| Crystal | Case | Method | Remark | Si 2p core-level shift relative to the mean binding energy inside defect-free Si [eV] |
|---|---|---|---|---|
| nitrided SiO2 layer on (001)-oriented Si | Si atom (bonded to 3 Si at 2.37 to 2.41 Å; 0.0 Å from the defect's centre; 1.0 Å into the Si from the interface) at a Si dangling bond (backed by three Si) (charge -1; 1.0 Å into the Si from the interface) in a stack | r2SCAN ΔSCF on HSE06 geometries | atoms' shifts narrowly missed their lab check; one small model of the interface; the frozen core made Si's shifts 12% too large in test molecules | -1.37 |